Computed values

cubic ruthenium aluminide [Pm3̄m, cubic], atomic F adsorbate on the (110)-oriented surface, stepped (5 4 1̄) surface without reconstruction, 10.9 Å terraces, step edges parallel to [11̄1], one F for every 10.3 Å of step, at the terrace center and 1-fold coordinated by terrace Ru
functional: DFT (PBEsol)
remark: not checked against measurements; on a coarse k-mesh; may be a saddle
energy above its best site in the terrace's middle: 0.63 eV